{"compound": "NH₄PbBr₃", "space_group": "Pnma, orthorhombic", "method": "derived from HSE06, and from the study of self-trapping (r2SCAN+rVV10, with the carrier's self-interaction removed)", "calculated band-gap energy reduced by the depth of the small hole polaron level [eV]": 2.49}
{"compound": "CaB₂N₂H₁₀", "space_group": "C2, monoclinic", "method": "derived from HSE06, and from the study of self-trapping (r2SCAN+rVV10, with the carrier's self-interaction removed)", "calculated band-gap energy reduced by the depth of the small hole polaron level [eV]": 2.99}
{"compound": "Al₂CaH₈", "space_group": "P2₁/c, monoclinic", "method": "derived from HSE06, and from the study of self-trapping (r2SCAN, with the carrier's self-interaction removed)", "calculated band-gap energy reduced by the depth of the small hole polaron level [eV]": 1.35}